Computed values

With PBE, we obtain for orthorhombic CrKI₃ in Pnma, no. 62 a formation energy of -0.74 eV per atom.